Simulation summary

Task: estimate the r2SCAN meta-GGA result for SnZrO4 (P21/c).
Answer: Zr–neighbour distance averaged over the 6 closest atoms 2.106 Å